We ran r2SCAN on Cu at the fcc Al Σ5 (310)[001] symmetric tilt GB (substitutional at the most compressed Al site, one solute per 1.01 nm²) (remark: this method missed its lab check) and found that its ΔE_seg (bulk Al substitutional reference, negative = exothermic segregation) is 0.03 eV.